Formula; Space group; Theory; Result
Nb₆Mn₃O₁₁; P3̄m1, No. 164; r2SCAN+U; "root mean square atomic displacement (Mn, ∥ c, 298 K) 0.066 Å; r.m.s. amplitude of thermal vibration of Mn transverse to the c-axis at T = 298 K 0.080 Å; root mean square atomic displacement (Nb, ∥ c, 298 K) 0.055 Å; r.m.s. amplitude of thermal vibration of Nb transverse to the c-axis at T = 298 K 0.054 Å; root mean square atomic displacement (O, ∥ c, 298 K) 0.072 Å; r.m.s. amplitude of thermal vibration of O transverse to the c-axis at T = 298 K 0.073 Å"
Ag₂YF₅; Pnma, No. 62; r2SCAN; "√⟨u_a²⟩ of Ag at 298 K 0.129 Å; rms vibrational amplitude of Ag in the b direction at 298 K 0.132 Å; root mean square atomic displacement (Ag, ∥ c, 298 K) 0.138 Å; √⟨u_a²⟩ of Y at 298 K 0.121 Å; rms vibrational amplitude of Y in the b direction at 298 K 0.083 Å; root mean square atomic displacement (Y, ∥ c, 298 K) 0.107 Å"
In₂Mg₅; Ibam, No. 72; r2SCAN; "√⟨u_a²⟩ of Mg at 298 K 0.139 Å; rms vibrational amplitude of Mg in the b direction at 298 K 0.130 Å; root mean square atomic displacement (Mg, ∥ c, 298 K) 0.129 Å; √⟨u_a²⟩ of In at 298 K 0.108 Å; rms vibrational amplitude of In in the b direction at 298 K 0.121 Å; root mean square atomic displacement (In, ∥ c, 298 K) 0.116 Å"
Zn₂Ba₂Sb₂O; P6₃/mmc, No. 194; r2SCAN+rVV10; "root mean square atomic displacement (O, ∥ c, 298 K) 0.089 Å; r.m.s. amplitude of thermal vibration of O transverse to the c-axis at T = 298 K 0.103 Å"
Ir₅B₄; P6₃/mmc, No. 194; r2SCAN; "root mean square atomic displacement (Ir, ∥ c, 298 K) 0.054 Å; r.m.s. amplitude of thermal vibration of Ir transverse to the c-axis at T = 298 K 0.060 Å; root mean square atomic displacement (B, ∥ c, 298 K) 0.122 Å; r.m.s. amplitude of thermal vibration of B transverse to the c-axis at T = 298 K 0.075 Å"
MgFeAlO4; P4122; r2SCAN+U; "root mean square atomic displacement (O, ∥ c, 298 K) 0.066 Å; r.m.s. amplitude of thermal vibration of O transverse to the c-axis at T = 298 K 0.066 Å"
Ca3ZrSi2O9; P21/c; r2SCAN; "√⟨u_a²⟩ of Si at 298 K 0.065 Å; rms vibrational amplitude of Si in the b direction at 298 K 0.068 Å; root mean square atomic displacement (Si, ∥ c, 298 K) 0.067 Å; √⟨u_a²⟩ of O at 298 K 0.094 Å; rms vibrational amplitude of O in the b direction at 298 K 0.102 Å; root mean square atomic displacement (O, ∥ c, 298 K) 0.089 Å"
AlB₂; P6/mmm, No. 191; r2SCAN; "root mean square atomic displacement (Al, ∥ c, 298 K) 0.070 Å; r.m.s. amplitude of thermal vibration of Al transverse to the c-axis at T = 298 K 0.076 Å; root mean square atomic displacement (B, ∥ c, 298 K) 0.076 Å; r.m.s. amplitude of thermal vibration of B transverse to the c-axis at T = 298 K 0.060 Å"
AuCuS₄; P2/c, No. 13; r2SCAN; "√⟨u_a²⟩ of Cu at 298 K 0.105 Å; rms vibrational amplitude of Cu in the b direction at 298 K 0.131 Å; root mean square atomic displacement (Cu, ∥ c, 298 K) 0.112 Å; √⟨u_a²⟩ of Au at 298 K 0.079 Å; rms vibrational amplitude of Au in the b direction at 298 K 0.099 Å; root mean square atomic displacement (Au, ∥ c, 298 K) 0.079 Å"
Nb2Co2GaBi; I-42d; r2SCAN; "root mean square atomic displacement (Nb, ∥ c, 298 K) 0.060 Å; r.m.s. amplitude of thermal vibration of Nb transverse to the c-axis at T = 298 K 0.061 Å; root mean square atomic displacement (Co, ∥ c, 298 K) 0.063 Å; r.m.s. amplitude of thermal vibration of Co transverse to the c-axis at T = 298 K 0.062 Å; root mean square atomic displacement (Ga, ∥ c, 298 K) 0.066 Å; r.m.s. amplitude of thermal vibration of Ga transverse to the c-axis at T = 298 K 0.071 Å"
LiLaC₂N₄; P2₁/m, No. 11; r2SCAN; "√⟨u_a²⟩ of Li at 298 K 0.121 Å; rms vibrational amplitude of Li in the b direction at 298 K 0.124 Å; root mean square atomic displacement (Li, ∥ c, 298 K) 0.112 Å; √⟨u_a²⟩ of La at 298 K 0.089 Å; rms vibrational amplitude of La in the b direction at 298 K 0.076 Å; root mean square atomic displacement (La, ∥ c, 298 K) 0.079 Å"
AgInSiSe4; I-4; r2SCAN+rVV10; "root mean square atomic displacement (Ag, ∥ c, 298 K) 0.162 Å; r.m.s. amplitude of thermal vibration of Ag transverse to the c-axis at T = 298 K 0.175 Å; root mean square atomic displacement (In, ∥ c, 298 K) 0.129 Å; r.m.s. amplitude of thermal vibration of In transverse to the c-axis at T = 298 K 0.121 Å; root mean square atomic displacement (Si, ∥ c, 298 K) 0.109 Å; r.m.s. amplitude of thermal vibration of Si transverse to the c-axis at T = 298 K 0.117 Å"
LiH2AsO4; Pna21; r2SCAN; "√⟨u_a²⟩ of Li at 298 K 0.128 Å; rms vibrational amplitude of Li in the b direction at 298 K 0.124 Å; root mean square atomic displacement (Li, ∥ c, 298 K) 0.128 Å; √⟨u_a²⟩ of H at 298 K 0.172 Å; rms vibrational amplitude of H in the b direction at 298 K 0.162 Å; root mean square atomic displacement (H, ∥ c, 298 K) 0.163 Å"
ErCu₃O₈Se₂Cl; Pmmn, No. 59; r2SCAN; "√⟨u_a²⟩ of O at 298 K 0.109 Å; rms vibrational amplitude of O in the b direction at 298 K 0.105 Å; root mean square atomic displacement (O, ∥ c, 298 K) 0.095 Å"
K₂GeI₆O₁₈; R3̄, No. 148; r2SCAN; "root mean square atomic displacement (O, ∥ c, 298 K) 0.122 Å; r.m.s. amplitude of thermal vibration of O transverse to the c-axis at T = 298 K 0.121 Å"
TlV5S8; Cm; r2SCAN; "√⟨u_a²⟩ of S at 298 K 0.081 Å; rms vibrational amplitude of S in the b direction at 298 K 0.078 Å; root mean square atomic displacement (S, ∥ c, 298 K) 0.084 Å"